[CCSD(T)//PBE0-D3(BJ)] gas-phase reaction Si2H6 → SiH4 + SiH2 (remark: the same calculation in ωB97M-V missed its lab check): reaction enthalpy at 298 K = 221.7 kJ/mol
[RPBE//PBE0-D3(BJ)] the gas-phase reaction Al(C2H5)2(dmap) → Al(CH3N(CH3)CHCH(CH3)O)(C2H5) + C2H6, dmap: 1-dimethylamino-2-propoxide (remark: not checked against measurements): reaction enthalpy at 298 K = 101.9 kJ/mol
[PBE0-D3(BJ)//ωB97X-D3(BJ)] reaction of NbI5 with N2H4 to form Nb(NH2NH)I4 and HI in the gas phase (remark: the same calculation in ωB97M-V missed its lab check on transition metals' reaction enthalpies): reaction enthalpy at 298 K = -46.6 kJ/mol
[PBE0-D3(BJ)//ωB97X-D3(BJ)] gas-phase reaction MoO2Br2 + HOSiH2OSiH2OH → MoO2(OSiH2OSiH2OH)Br + HBr, second reactant: a molecular model of a pair of neighbouring silanols; surface modeled: silica (remark: not checked against measurements; the new group bends back onto the metal, which a surface may not allow): reaction enthalpy at 298 K = -3.0 kJ/mol
[r2SCAN-D4//ωB97X-D3(BJ)] WOCl3 + SiCl4 abstraction channel of the gas-phase WOCl4 + SiCl3 reaction (remark: the same calculation in ωB97M-V missed its lab check on transition metals' reaction enthalpies; strong spin-orbit coupling is left out): reaction enthalpy at 298 K = -136.8 kJ/mol
[PW6B95-D3(BJ)//ωB97X-D3(BJ)] gas-phase reaction HfI4 + SiH(OSiH3)3 → Hf(Si(OSiH3)3)I3 + HI, second reactant: a molecular model of a hydride; surface modeled: silica (remark: not checked against measurements; the new group bends back onto the metal, which a surface may not allow): reaction enthalpy at 298 K = 177.6 kJ/mol
[PBE0-D3(BJ)//ωB97X-D3(BJ)] gas-phase ligand exchange between ScCl3 and SiH2Cl2 to form ScHCl2 and SiHCl3 (remark: not checked against measurements): reaction enthalpy at 298 K = 127.6 kJ/mol
[ωB97M-V//ωB97X-D3(BJ)] the gas-phase ligand exchange ZrF4 + Al(CH3)2Cl → ZrClF3 + Al(CH3)2F (remark: not checked against measurements): reaction enthalpy at 298 K = 0.8 kJ/mol, Gibbs energy of reaction at 100 °C and 1 bar = -4.4 kJ/mol, Gibbs energy of reaction at 200 °C and 1 bar = -5.7 kJ/mol, Gibbs energy of reaction at 300 °C and 1 bar = -6.9 kJ/mol, Gibbs energy of reaction at 400 °C and 1 bar = -8.2 kJ/mol
[ωB97M(2)//PBE0-D3(BJ)] gas-phase reaction ZnMe(OiPr) → ZnHMe + Me2CO (remark: not checked against measurements): reaction enthalpy at 298 K = 94.3 kJ/mol
[ωB97M-V//ωB97X-D3(BJ)] reaction of Ga(CH3)3 with N2H4 to form Ga(NH2NH)(CH3)2 and CH4 in the gas phase: reaction enthalpy at 298 K = -65.4 kJ/mol, Gibbs energy of reaction at 100 °C and 1 bar = -56.6 kJ/mol, Gibbs energy of reaction at 200 °C and 1 bar = -54.6 kJ/mol, Gibbs energy of reaction at 300 °C and 1 bar = -52.6 kJ/mol, Gibbs energy of reaction at 400 °C and 1 bar = -50.7 kJ/mol
[ωB97M-V//ωB97X-D3(BJ)] the gas-phase insertion Al(CH3)2Cl + SiF2 → Al(SiF2CH3)(CH3)Cl: reaction enthalpy at 298 K = -112.5 kJ/mol, Gibbs energy of reaction at 100 °C and 1 bar = -53.3 kJ/mol, Gibbs energy of reaction at 200 °C and 1 bar = -37.0 kJ/mol, Gibbs energy of reaction at 300 °C and 1 bar = -20.7 kJ/mol, Gibbs energy of reaction at 400 °C and 1 bar = -4.6 kJ/mol
[PW6B95-D3(BJ)//ωB97X-D3(BJ)] gas-phase reaction Si(OCH3)3(CH2CH2CH3) + Si(O)(OSiH3)2 → Si(OCH3)(OSiH3)2(OSi(OCH3)2(CH2CH2CH3)), second reactant: a molecular model of a silanone, which is an Si=O; surface modeled: silica (remark: not checked against measurements): reaction enthalpy at 298 K = -336.4 kJ/mol